Calculated properties

Q: What does PBEsol+D3 give for Bi1 K1 Li2 in Pmmn, No. 59?
A: The mean electron effective mass is 0.10 electron masses.

Task: estimate the r2SCAN meta-GGA result for Ba1 Pb1 Sr1 in F-43m, No. 216 (remark: doubtful).
Answer: mean electron effective mass 0.15 electron masses

Task: estimate the DFT (PBEsol) result for Ca3 O7 Sn2 in Cmmm, No. 65.
Answer: mean electron effective mass 0.28 electron masses

Q: What does SCAN give for H1 S2 Ta1 in R3m, No. 160 (remark: doubtful)?
A: The mean electron effective mass is 0.66 electron masses.

Q: What does DFT (PBEsol) give for As1 Cs1 Li4 Na1 P1 in Pmm2, No. 25?
A: The mean electron effective mass is 0.26 electron masses.

Q: What does HISS give for Cs1 Mn1 O4 Rb2 in I-4, No. 82?
A: The mean electron effective mass is 1.14 electron masses.

Q: What does r2SCAN+D3(BJ)-ATM give for Cs1 Li1 S2 Sn1 in C2/m, No. 12?
A: The mean electron effective mass is 0.46 electron masses.

Task: estimate the DFT (PBEsol) result for Al3 As2 Sb1 in P63mc, No. 186.
Answer: mean electron effective mass 0.11 electron masses

Q: What does HSE06 hybrid DFT give for As5 B1 Ga1 In3 in Cm, No. 8?
A: The mean electron effective mass is 0.05 electron masses.

Task: estimate the r2SCAN+D3(BJ)-ATM result for MgGeO3 in R32.
Answer: mean electron effective mass 0.33 electron masses

Task: estimate the r2SCAN+D3(BJ) result for Bi1 In2 Sb1 Se4 Te2 in Cm, No. 8 (remark: doubtful).
Answer: mean electron effective mass 0.26 electron masses

Task: estimate the rVV10 result for MgGeSe2 in P63mc.
Answer: mean electron effective mass 0.35 electron masses

Q: What does HLE17 give for Ba1 Ca1 O4 Sr2 in P4/mmm, No. 123?
A: The mean electron effective mass is 0.65 electron masses.

Q: What does DFT (PBEsol) give for Be5 Hg1 S3 Se3 in P3m1, No. 156?
A: The mean electron effective mass is 0.43 electron masses.

Task: estimate the r2SCAN meta-GGA result for As3 H4 P1 Ra4 in R3m, No. 160.
Answer: mean electron effective mass 0.46 electron masses

Q: What does HSE06+D3(BJ) give for S5 Se3 Zr4 in Cm, No. 8?
A: The mean electron effective mass is 0.46 electron masses.

Task: estimate the HSE06 hybrid DFT result for Bi1 Li3 S4 in I-42m, No. 121.
Answer: mean electron effective mass 0.76 electron masses

Task: estimate the DFT-LDA result for Bi1 F6 K3 in R3, No. 146.
Answer: mean electron effective mass 1.56 electron masses

Q: What does DFT-LDA give for YAgSe2 in P2/m?
A: The mean electron effective mass is 0.37 electron masses.

Q: What does DFT-LDA give for In1 N4 Sc2 Y1 in P4mm, No. 99?
A: The mean electron effective mass is 0.24 electron masses.

Q: What does r2SCAN meta-GGA give for Al3 Ga1 S3 Se3 in R3, No. 146?
A: The mean electron effective mass is 0.60 electron masses.

Task: estimate the mBJ result for Li3 Lu2 Sc1 Se6 in P-31m, No. 162.
Answer: mean electron effective mass 0.75 electron masses

Q: What does HLE16 give for Sc3In3HfSe8 in R-3m (remark: doubtful)?
A: The mean electron effective mass is 0.84 electron masses.

Q: What does DFT-LDA give for K2 Mg2 P1 Sb1 in P4mm, No. 99 (1/1 SL)?
A: The mean electron effective mass is 0.17 electron masses.

Task: estimate the r2SCAN-L result for LaBiO2I2 in P4mm.
Answer: mean electron effective mass 0.28 electron masses

Task: estimate the r2SCAN+D3(BJ) result for Ge3 S4 Se4 Si1 in P1, No. 1.
Answer: mean electron effective mass 0.91 electron masses

Task: estimate the DFT (PBEsol) result for Cd4 S3 Se2 Te1 Zn2 in P1, No. 1.
Answer: mean electron effective mass 0.10 electron masses

Q: What does GAM give for InGaAl4P2Sb4 in Cm?
A: The mean electron effective mass is 0.08 electron masses.

Task: estimate the WC result for As1 Ca1 K1 in P4/nmm, No. 129.
Answer: mean electron effective mass 0.23 electron masses

Task: estimate the r2SCAN meta-GGA result for B1 Be2 F2 Fr1 O3 in R32, No. 155.
Answer: mean electron effective mass 0.45 electron masses

Task: estimate the TM result for Ag2 Cl6 Pb1 Sn1 in R3, No. 146 (remark: doubtful: it relaxed to a cell whose proportions differ from the given one's by over 8%).
Answer: mean electron effective mass 1.08 electron masses

Task: estimate the DFT (PBEsol) result for F6 Mg1 Tl2 Zn1 in Fm-3m, No. 225.
Answer: mean electron effective mass 0.46 electron masses